First-principles data

- Pb6S2SeTe3 in C2/m: PBEsol (remark: doubtful) average electron effective mass 0.12 m_e
- ordered GaP0.6As0.2Sb0.2 in R3m: HSE06 average electron effective mass 0.14 m_e
- Cd4Mg2SSeTe4 in Cm: PBEsol average electron effective mass 0.10 m_e
- Na3Cu2AuC6 in C2/m: PBEsol average electron effective mass 0.30 m_e
- AsBi3P2 in Cm: r2SCAN+D3(BJ) average electron effective mass 0.20 m_e
- AgCl4Li3 in R3m: r2SCAN average electron effective mass 0.70 m_e
- LiNa2S4Ta in P-42m: r2SCAN average electron effective mass 1.76 m_e
- Mg2Cd3S4Se in Imm2: PBEsol+U average electron effective mass 0.17 m_e
- CsF3Ge in P21/m: r2SCAN (remark: doubtful: two programs disagree under PBEsol) average electron effective mass 2.82 m_e
- Br4VZn in C2/m: rVV10 (remark: not the ground state) average electron effective mass 0.32 m_e
- Cl6RbSrTl in P312: LDA average electron effective mass 0.88 m_e
- scandium orthovanadate (ScVO4) in P2/c: LDA average electron effective mass 3.20 m_e
- HfO8Sr2Zr2 in C2/m: EV93 average electron effective mass 1.50 m_e
- GeMgO8P2 in C2/m: r2SCAN average electron effective mass 0.58 m_e
- Ba4ClF7 in Pm: PBEsol average electron effective mass 0.49 m_e
- As2ClFO6Ti in P3: rVV10 (remark: doubtful: it relaxed to a cell whose proportions differ from the given one's by over 8%) average electron effective mass 1.96 m_e